First-principles data

Compound  Space group  Method  Result
monoclinic Cs₄H₄Se₃S  Cm  r2SCAN  conduction-band effective mass 0.39 m₀
monoclinic Li₂HgSiS₃Se  Cm  PBEsol  atomic volume 21.0 Å3/atom